Simulation summary

rev-vdW-DF2//r²SCAN+rVV10 run on dimerized Si0.5Ge0.5(100)-(2×1) with all dimer atoms singly capped by chlorine, etch step Cl2(g) → Cl (held as an anion, near the surface but with no covalent bond to it) + Cl (on a further Ge and a further Si), with the surface's Ge-Si parted (the first reaction of Cl2 near the Si-Ge back bond of (*Ge)2(*GeCl)SiCl), near the site: one Ge that starts bonded to Si at 2.38, Ge at 2.44, Ge at 2.44 and Ge at 2.45 Å, 1.22 nm² cell (remark: r2SCAN+rVV10 missed its lab check on barriers; another bond may react more easily; one random arrangement of the alloy) finished: activation barrier (from the adsorbed state) = 0.41 eV, transition-state energy (relative to the separated reactants) = 0.20 eV, reverse barrier = 0.54 eV, overall barrier (largest rise from any state to a later one) = 0.41 eV
RPBE//r²SCAN+rVV10 run on a-SiO2 with 4.1 OH/nm², etch step (*O)2Si(OH)2 + HF(g) → (*O)SiF(OH)2 + *OH (HF breaking the Si-O back bond, with a neighbouring group of the surface as the proton's relay), at a site where one Si atom starts bonded to O at 1.60, O at 1.63, O at 1.64, O at 1.64 Å, 1.45 nm² cell (remark: r2SCAN+rVV10 missed its lab check on barriers; one patch of a glass that a learned potential made; one site of one small amorphous model; the surface is metastable, as it has a lower form) finished: activation barrier (from the adsorbed state) = 2.28 eV